| Compound | Symmetry | Case | Theory | Nearest-neighbour distance d_NN of Sc (neighbour: Sb), charge 0 [Å] | Δr(Sc) from the lattice site, q = 0 [Å] |
|---|---|---|---|---|---|
| AlSb | F-43m | Sc on Al's site | HSE06 hybrid DFT | 2.79 | 0.13 |